Calculated properties

Within DFT-PBEsol, monoclinic Ba2GeSe2TeS [Pm, #6] (remark: doubtful: the cell and its end members may not have kept one structure) is found to have a mixing energy relative to Ba2GeSe2Te2 and Ba2GeSe2S2 in the P21/m structure of 17.89 meV atom⁻¹.